DFT results

According to r²SCAN+rVV10, the reaction O-SiHCl2* + H2 → O-SiH2Cl* + HCl (co-reactant's ligand exchange; following O-H* + SiHCl3 → O-SiHCl2* + HCl; the grafted Si is bonded to one O of the surface) on (101) surface of α-cristobalite SiO2 with 4.9 Q³ silanols per nm² (in-plane supercell area of 1.63 nm²) (remark: charges from the smooth valence density) has a Bader charge QB (reacting Si, TS) of 2.88 e and a Bader charge QB (reacting Cl, TS) of -0.68 e.